1. subsurface interstitial O beneath the ferromagnetic Ni(111) surface, O coverage 4.2 atoms/nm² (2 per cell), most weakly bound atom at its most stable site 2.15–4.3 Å below the surface, the rest staying adsorbed: rev-vdW-DF2 maximum host-atom displacement induced by all O atoms in the cell 0.29 Å, host-lattice strain energy per cell due to all O atoms 0.98 eV
2. transition state for diffusion of N into the Al-terminated γ-TiAl(110) surface, indices of the four-atom cell, 1.5 N atoms/nm², between its most stable site up to 2.15 Å deep and that 2.15 to 5 Å deep: rev-vdW-DF2 maximum host-atom displacement Δr_max 0.33 Å, host-lattice distortion energy E_dist 0.74 eV
3. atomic N on the Mo(100) surface, 1.3 N atoms/nm², most stable site: rev-vdW-DF2 (remark: run without spin, though it may be magnetic) maximum host-atom displacement Δr_max 0.36 Å, host-lattice distortion energy E_dist 0.39 eV